formula & space group & theory & result \\
\hline
BaMg$_{2}$MnSe$_{4}$ (barium magnesium manganese selenide) & Cmcm & r2SCAN+rVV10 & bulk elastic modulus 52 GPa \\
Sr$_{3}$Mn$_{2}$GaO$_{9}$ (strontium manganese gallium oxide) & P-3m1 & r2SCAN+U & Ga quadrupolar coupling magnitude 0.245 MHz; maximum gallium nuclear quadrupole resonance (NQR) frequency 0.122 MHz \\
NaTl$_{3}$Be$_{2}$Cl$_{8}$ (sodium thallium beryllium chloride) & P-3m1 & r2SCAN+rVV10 & 6s orbital population per Tl atom (occupied states) 1.9; Tl 6s-band center vs. VBM (occupied states) -2.52 eV; 6p orbital population per Tl atom (occupied states) 0.6; 3p orbital population per Cl atom (occupied states) 5.4; Cl 3p-band center vs. VBM (occupied states) -1.52 eV \\
Cs$_{2}$Ce$_{2}$HfSe$_{6}$ (cesium cerium hafnium selenide) & C2/m & r2SCAN+rVV10 & magnetization M 0.00 Bohr magnetons per atom \\